rev-vdW-DF2//r2SCAN+rVV10 run on amorphous Si3N4 with 4.3 NH2 and 4.3 NH per nm², reaction N-H* + SiMe2(tBu)(NMe2) → N-SiMe2(tBu)* + HNMe2 (SiMe2(tBu)(NMe2) = (tert-butyl)(dimethylamino)dimethylsilane), 1.16 nm² cell (remark: not checked against measurements; its edge-sharing tetrahedra may be unusually reactive; one patch of a glass that a learned potential made; the slab has a lower form) finished: E(adsorbed products) − E(separated reactants) = -0.78 eV, ΔE_rxn (separated reactants → separated products) = -0.49 eV, desorption energy E_des of the gas-phase product = 0.29 eV
HSE06-D3(BJ)//r2SCAN+rVV10 run on amorphous Al2O3 with 7.2×10¹⁴ OH/cm², reaction O-H* + MoO2Br2 → O-MoO2Br* + HBr at a full inhibitor layer of aniline (bound by aniline + OH* → C6H6N* + H2O; 4.5 per nm²), 1.11 nm² periodic slab model (remark: not checked against measurements; one patch of a glass that a learned potential made; the slab has a lower form) finished: ΔE_rxn (separated reactants → separated products) = 0.47 eV
r2SCAN+rVV10 run on amorphous TiO2 with 4.1×10¹⁴ OH/cm², reaction O-H* + Hf(NMe2)4 → O-Hf(NMe2)3* + HNMe2 (Hf(NMe2)4 = tetrakis(dimethylamido)hafnium) at a full inhibitor layer of pyridine (bound by pyridine + H* → C5H6N*; 1.4 per nm²), 1.46 nm² periodic slab model (remark: not checked against measurements; includes a rearrangement of the surface; one patch of a glass that a learned potential made; the reference layer relaxed to a lower form) finished: E(adsorbed products) − E(separated reactants) = -2.44 eV, ΔE_rxn (separated reactants → separated products) = -1.56 eV
HSE06-D3(BJ)//r2SCAN+rVV10 run on F-covered bixbyite In2O3(111) with 3.4 F atoms per nm², ligand transfer F* + Sn(acac)2 → acac* + SnF(acac), which hands acac to a top In atom (originally bonded to 3 O and 3 F), in-plane supercell area: 1.78 nm2 (remark: not checked against measurements; the product has a lower form) finished: ΔE_rxn (separated reactants → separated products) = -0.20 eV, desorption energy of the product molecule = 1.92 eV
RPBE//rev-vdW-DF2 run on reaction Ru(tmm)(CO)2* → Ru(tmm)(CO)* + CO* on Ru(0001), tmm: trimethylenemethane (remark: this method puts whole depositions too far uphill) finished: reaction energy relative to isolated adsorbed species, without coadsorbate interactions = -0.26 eV
RPBE//r2SCAN+rVV10 run on Rh(111) at a terrace loading of 1.0 Cl/nm², etch step *RhCl2 + *Cl → RhCl3(g) (the Rh is an adatom, and takes Cl from the terrace), in-plane supercell area: 0.99 nm2 (remark: not checked against measurements; its electronic state is in doubt; r2SCAN+rVV10's magnetism here may be an artefact; the open-shell product is less sure) finished: reaction energy including product desorption = 3.31 eV, desorption energy of the product molecule = 2.95 eV, product desorption energy, starting from its lowest-energy adsorption mode found = 3.02 eV
rev-vdW-DF2 run on bond-breaking step that turns adsorbed CH3C(CH3)O into adsorbed CH3C(CH2)O plus hydrogen adatom on N/Ti-terminated TiN(100) (remark: not checked against measurements) finished: reaction energy relative to isolated adsorbed species, without coadsorbate interactions = 0.06 eV
optB88-vdW//rev-vdW-DF2 run on splitting of adsorbed BHN(C(CH3)(NCH3))(CH3) into surface-bound BH and N,N'-dimethylacetamidinate fragments on the (111) face of copper, Me-amd: N,N'-dimethylacetamidinate (remark: not checked against measurements) finished: reaction energy relative to isolated adsorbed species, without coadsorbate interactions = 0.88 eV